free-standing 2H-WSe2 monolayer containing Ta_W beside V_Se by dielectric-dependent range-separated hybrid r2SCAN (remark: a charge is only barely stable) -> q at E_F = E_VBM + E_g/2 -1 e, most positive stable charge state 1 e, q_min (stable charge states) -1 e